Computed values

At the r2SCAN on r2SCAN+rVV10 geometries level, a surface Co atom (bonded to H and 7 Si; 0.5 Å below the adsorbate-free surface's top heavy atom) beside reacted SiH3(NEt2) (split into C4H12NSi (on Co and Si) and H (on Co and Si)) on clean Si-Co-Si trilayer-terminated CoSi2(111) (surface coverage 0.91 nm⁻²) (remark: other products may be lower) shows a Bader charge of Co (ground state) of -0.94 e and a Bader charge of Co (with the core hole, counting its charge) of -0.67 e.